First-principles data

crystal	case	functional	remark	ΔH_298 with respect to the isolated reactants [kJ mol⁻¹]
encounter complex of RhCl(CO)2 and CH4 en route to the oxidative-addition product RhH(CH3)Cl(CO)2 in the gas phase	2S+1 = 1	r2SCAN-D4//ωB97X-D3(BJ)	not checked against measurements	-41.3
intermediate in the gas-phase ligand-exchange reaction TaCl5 + Al(C2H5)3 → Ta(C2H5)Cl4 + Al(C2H5)2Cl	in the singlet state, with the new bonds and those yet to be cleaved	r2SCAN-D4//ωB97X-D3(BJ)	not checked against measurements	-77.6
post-reaction complex of the ligand exchange PtF6 + Al(CH3)3 → Pt(CH3)F5 + Al(CH3)2F in the gas phase	spin multiplicity 3	r2SCAN-D4//ωB97X-D3(BJ)	not checked against measurements; strong spin-orbit coupling is left out	-551.9
encounter complex of Ru(CO)3 and H2O en route to the oxidative-addition product RuH(OH)(CO)3 in the gas phase	2S+1 = 1	ωB97M-V//ωB97X-D3(BJ)	not checked against measurements	-91.7
reactant complex of the gas-phase reaction HfCp2Cl2 + SiH(NH2)3 → HfHCp2Cl + SiCl(NH2)3	singlet; second reactant: a molecular model of a hydride on nitride; surface modeled: silicon nitride	PBE0-D3(BJ)//ωB97X-D3(BJ)	not checked against measurements	-23.8
intermediate in the gas-phase ligand-exchange reaction MoO2Cl2 + AlH3 → MoH(O)2Cl + AlH2Cl	in the singlet state, with the new bonds and those yet to be cleaved	PBE0-D3(BJ)//ωB97X-D3(BJ)	not checked against measurements	-95.8
reactant complex of the gas-phase reaction MoOF4 + cyclo[NHSiH2NHSiH2] → Mo(cyclo[NSiH2NHSiH2])(OH)F4	singlet; second reactant: a molecular model of a silazane ring of two Si; surface modeled: silicon nitride	r2SCAN-D4//ωB97X-D3(BJ)	not checked against measurements; a structure keeps a stray imaginary mode	-39.1
product complex of the gas-phase reaction SiCl(CH3)3 + Si(OH)3(Si(OH)3) → Si(CH3)3(Si(OH)3) + SiCl(OH)3	singlet; second reactant: a molecular model of an oxygen vacancy, which is an Si-Si bond; surface modeled: silica	PW6B95-D3(BJ)//ωB97X-D3(BJ)	not checked against measurements	-37.7